Simulation summary

Crystal	Space group	System	Theory	Remark	Result
H/Si(100)-(2×1) (1 ML, one H per dimer atom)	-	surface Si atom (bonded to 2 H and 2 Si; 0.1 Å above the adsorbate-free surface's top heavy atom) beside reacted F2 (split into 2 × F (on Si)), coverage 0.85 per nm²	PBEsol ΔSCF on r2SCAN+rVV10 geometries	other products may be lower	Si 2p3/2 binding energy (referenced to the vacuum level of the adsorbate-free surface, calibrated to one measured line) 104.25 eV; EB(Si 2p3/2) − EB(substrate Si 2p3/2) 0.26 eV
the aqueous reaction CH3C(O)OOH + GeHF(GeH3)2 → CH3COOH + GeF(OH)(GeH3)2	-	undissociated molecules at 1 mol/L in pure water, no explicit solvent	PBE0-D3(BJ)/SMD//B3LYP-D4	checked against only a few measurements	free energy of reaction ΔGr (T = 25 °C) -371.6 kJ mol⁻¹
zinc-blende BAs	-	Se-on-As substitution, charge +1, no free-carrier scattering	HSE06 (partly with r2SCAN force constants) + T-matrix and Boltzmann transport	the same calculation in r2SCAN missed its lab check on dopants that give free carriers	threshold defect concentration (10% decrease in lattice thermal conductivity κ_lat, 300 K) 9.4e+18 per cm³; threshold defect concentration (50% decrease in lattice thermal conductivity κ_lat, 300 K) 1.1e+20 per cm³
diffusion of subsurface O toward the Cu(100) surface	-	1.7 O atoms/nm², from its most stable site 2.15 to 4.3 Å deep to that up to 2.15 Å deep	rev-vdW-DF2	-	overall activation barrier Ea (not ZPE-corrected) 0.58 eV; zero-point energy correction to the barrier -0.02 eV; ν0(300 °C) 6.7e+12 s⁻¹
the reaction Mo(NH3)Cl3* → Mo(NH3)Cl2* + Cl* on Mo/N-terminated β-Mo2N(001)	-	-	harmonic transition-state theory on optB88-vdW//rev-vdW-DF2	the same calculation in rev-vdW-DF2 missed its lab check on barriers	log10(k1/s⁻¹), forward step, T = 200 °C 12.4; log10(k1/s⁻¹), forward step, T = 300 °C 12.4; log10(k1/s⁻¹), forward step, T = 400 °C 12.4; log₁₀(k_−1/s⁻¹), reverse step, per site with θ = 1 for each reacting adsorbate, T = 300 °C 10.1
the reaction MoCl* → Mo* + Cl* on Mo(110)	-	-	harmonic transition-state theory on RPBE//rev-vdW-DF2	-	log10(k1/s⁻¹), forward step, T = 200 °C 11.2; log10(k1/s⁻¹), forward step, T = 300 °C 11.5; log10(k1/s⁻¹), forward step, T = 400 °C 11.6; log₁₀(k_−1/s⁻¹), reverse step, per site with θ = 1 for each reacting adsorbate, T = 300 °C 9.9
interstitially incorporated Al in amorphous MgSiO3	-	charge 0, mean over cells	r2SCAN+rVV10 on r2SCAN geometries	not checked against measurements; a learned potential made the glass; charge or spin leaves the guest in some cells; may be too low, as a lower state was found	overall barrier to travel 10 Å from the most stable position 3.66 eV
dissociation of adsorbed SiH3SiH into adsorbed SiH3 and SiH on the Si-terminated TaSi2(10-12) surface	-	-	rev-vdW-DF2	not checked against measurements	reaction energy relative to isolated adsorbed species, without coadsorbate interactions -0.28 eV
adlayer of cod molecules on the (111) surface of rhodium	-	1.01 nm² cell, cod: 1,5-cyclooctadiene	r2SCAN+rVV10//rev-vdW-DF2	not checked against measurements; a forced packing, past saturation; the slab's lower magnetic state isn't used	average adsorption energy per adsorbate at a coverage of 4.0 nm⁻² (negative if bound) -1.38 eV
wurtzite AlN	P6_3mc	H interstitial paired with an Al vacancy, charge 0, spin 1, about Cs symmetry	HSE	-	sum of Al atomic spin populations 0.01 electrons; sum of H atomic spin populations 0.01 electrons; sum of N atomic spin populations 1.98 electrons
Ti on Pt's site in free-standing monolayer 1T-PtSe2	-	-	dielectric-dependent range-separated hybrid r2SCAN	-	preferred charge state when the Fermi level lies at the middle of the band gap 0.00 e; largest stable q (signed) 1 e; lower limit of the stable charge-state range -1 e
gas-phase dissociative electron attachment e⁻ + TiCl3(OiPr) → TiCl3⁻ + OiPr	-	-	B2GP-PLYP-D3(BJ)//ωB97X-D3(BJ)	not checked against measurements	thermochemical onset at 0 K 2.45 eV
isolated system of one neutral vanadium atom and one neutral cadmium atom	-	lowest electronic state found	scalar-relativistic r2SCAN	-	highest occupied molecular orbital (HOMO) energy at r = 0.25 Å -1.58 eV; highest occupied molecular orbital (HOMO) energy at r = 0.3 Å -3.12 eV; highest occupied molecular orbital (HOMO) energy at r = 0.35 Å -4.35 eV; highest occupied molecular orbital (HOMO) energy at r = 0.4 Å -4.60 eV; highest occupied molecular orbital (HOMO) energy at r = 0.45 Å -4.34 eV; highest occupied molecular orbital (HOMO) energy at r = 0.5 Å -4.01 eV
the gas-phase reaction CH3NHCHCH2 → CH2CHNH + CH3	-	-	PBE0-D3(BJ)	-	298 K enthalpy of reaction 294.7 kJ mol⁻¹; entropy of reaction at 298 K and 1 bar 157 J/(mol K)
Al2O3	R-3c	cleavage through a sheet of interstitial H in the (01-12) plane, corundum-type structure, 8.2 H per nm² or 2 per primitive cell of the plane, neutral cell, cut between atomic planes 1.35 Å apart, with O outermost on both sides, with H in the crystal before cleaving	r²SCAN	-	Bader charge on H (lower of 2 distinct values) -0.05 e; Bader charge on H (higher of 2 distinct values) -0.04 e; d_min(H-H) 0.714 angstrom; expansion perpendicular to the sheet 0.13 angstrom
isolated system of one neutral zirconium atom and one neutral palladium atom	-	lowest electronic state found, relative to the separate atoms	scalar-relativistic ωB97M-V	not checked against measurements	V(r = 1.3 Å) 44.24 eV; V(r = 1.4 Å) 26.55 eV; V(r = 1.5 Å) 15.40 eV; V(r = 1.6 Å) 8.405 eV; V(r = 1.8 Å) 1.399 eV; V(r = 2 Å) -1.135 eV
RuTi	Pm-3m	interstitial H diffusion, no tunneling, under 1 bar of H2, as if the solution stayed dilute and no compound formed	r2SCAN+rVV10 + harmonic transition-state theory on rescaled r2SCAN geometries and vibrations	not checked against measurements	common logarithm of the permeability coefficient in atoms per metre per second at 100 °C 7.4; common logarithm of the permeability coefficient in atoms per metre per second at 400 °C 12.8; common logarithm of the permeability coefficient in atoms per metre per second at 800 °C 15.3
single layer of WSe2	-	recoil ejection of Se from the surface, kick along the outward normal to the Se atom, which has 3 Se-W bonds to the surface and is outermost, 1.51 nm² cell at 0 K	r2SCAN+rVV10 on r2SCAN geometries	not checked against measurements	E_removal (neutral Se to infinite separation, unrelaxed) 6.07 eV
gas-phase dissociation FeCpCl(CO) → FeCpCl + CO	-	-	PBE0-D3(BJ)//ωB97X-D3(BJ)	not checked against measurements; a ground state's spin is unsure	bond dissociation energy (BDE) at 0 K 0.34 eV
surface-bound SiI3N(CH3)2 on silicon-terminated tetragonal WSi2(112)	-	-	optB88-vdW//rev-vdW-DF2	the same calculation in rev-vdW-DF2 missed its lab check	ΔE_ads (negative for stable adsorption) -1.30 eV; formation energy relative to CH4(g), NH3(g), SiH4(g), HI(g) and H2(g) -2.06 eV
SiHCl3 on clean TiN(100)	-	coverage 0.86 per nm², intact	r2SCAN+rVV10	at best metastable, as a reacted form is lower in r2SCAN+rVV10	surface deformation energy 0.64 eV; energy cost of distorting the adsorbate from its free geometry to its adsorbed geometry 3.48 eV; adsorbate-surface interaction energy E_int at the adsorbed geometry -6.09 eV; Ec^nl contribution to E_ads -0.54 eV; change in zero-point energy upon adsorption 0.02 eV; ω_max of the adsorbate (harmonic) 1858 cm-1
ethylenediamine-promoted hydrolytic cleavage of the Si–N bond of Si(NH2)3-NH2 (a cluster representing silicon nitride) in water	-	3 further explicit waters, etchant at 1 mol/L, associative path	ωB97M-V/SMD//B3LYP-D4	this method missed its lab check; the change with temperature is unreliable; ωB97M-V's Si-N barriers are far below those from measured etch rates	Δ‡G at 80 °C (greatest increase from the reactants or any preceding local minimum) 73.1 kJ mol⁻¹; log10(k_Eyring/s⁻¹) per bond at 80 °C with 1 mol/L etchant 2.1
Au	Fm-3m	Zr on Au's site at the top of the slip by 1/6[11-2] on (111)	PBEsol on r2SCAN geometries	not checked against measurements	segregation energy at the site closest to the fault plane (negative = bound) 0.047 eV; minimum segregation energy among sites near the fault, negative if attractive -0.006 eV
parallel-stacked bilayer MoSe2 at the midpoint of the sliding path from AbA BcB to AbA CaC	-	under a vertical pressure of 8 GPa, sites lettered from the bottom, anions in capitals	HSE06-D3(BJ) on r2SCAN+rVV10 geometries	not checked against measurements; sensitive to the layer spacing, which this method didn't relax	energy (enthalpy) difference with respect to the AbA BcB configuration 83.27 meV per unit cell